First-principles data

crystal  case  functional  remark  reaction energy with products at infinite separation [eV]  surface reaction energy excluding product desorption [eV]  desorption energy of the gas-phase product [eV]
bare Ru(0001) surface  reaction F* + SiF3* → SiF4 (ligand's removal by a reducing agent's fragment; following SiF4 → SiF3* + F*; the grafted Si is bonded to three Ru of the surface), periodic surface cell, 1.01 nm²  rev-vdW-DF2//r2SCAN+rVV10  not checked against measurements  0.15  0.19  -0.04